First-principles data

Q: What does rev-vdW-DF2 give for the band of the Hf-O stretch of O bonded to Hf and Sn (one mode per cell) at the reacting site after the step Sn-O-H* + HfCl4 → Sn-O-HfCl3* + HCl (earlier: SnCl4 binds at O-H and loses Cl as HCl, then H2O replaces the grafted group's Cl with OH, releasing HCl (three times)) on hydroxylated (101) face of α-cristobalite SiO2 with 4.9 OH nm⁻² present as single silanols (1.6 nm² cell) (remark: such values missed their lab check in r2SCAN+rVV10; the product may have lower forms; less sure, as it couples to atoms that were held)?
A: The harmonic wavenumber is 584 1/cm.